Simulation summary

crystal; theory; remark; result
reaction Ta(CH3NCH2)(N(CH3)2)* → Ta(N(CH3)2)* + CH3NCH2* on N-terminated ε-TaN(10-11); harmonic transition-state theory on rev-vdW-DF2; this method missed its lab check on barriers; "log10 kf(200 °C) in s⁻¹ 4.4; log10 kf(300 °C) in s⁻¹ 5.9; log10 kf(400 °C) in s⁻¹ 7.0; base-10 logarithm of the per-site reverse rate constant in s⁻¹ at 300 °C and unit coverages 4.5"
the reaction CCC* → C2* + C* on Rh(211); harmonic transition-state theory on RPBE//rev-vdW-DF2; -; "log10 kf(200 °C) in s⁻¹ 2.6; log10 kf(300 °C) in s⁻¹ 4.4; log10 kf(400 °C) in s⁻¹ 5.7; base-10 logarithm of the per-site reverse rate constant in s⁻¹ at 300 °C and unit coverages -4.0"
surface reaction N₂H₄* + F* ⟶ NH₂NH* + HF* on the Mo(111) slab; harmonic transition-state theory on r2SCAN+rVV10//rev-vdW-DF2; "the same calculation in rev-vdW-DF2 missed its lab check on barriers; a lower minimum lies just before the saddle"; "log10(kf/s⁻¹) at 200 °C, per site at unit coverages 8.0; log10(kf/s⁻¹) at 300 °C, per site at unit coverages 8.8; log10(kf/s⁻¹) at 400 °C, per site at unit coverages 9.4"
reaction cyclo[CH(SiH)CHCHCHCH]* → cyclo[CH(Si)CHCHCHCH]* + H* on Si-terminated hexagonal MoSi2(10-11); harmonic transition-state theory on r2SCAN+rVV10//rev-vdW-DF2; the same calculation in rev-vdW-DF2 missed its lab check on barriers; "log10 kf(200 °C) in s⁻¹ 11.8; log10 kf(300 °C) in s⁻¹ 12.0; log10 kf(400 °C) in s⁻¹ 12.1; base-10 logarithm of the per-site reverse rate constant in s⁻¹ at 300 °C and unit coverages 6.9"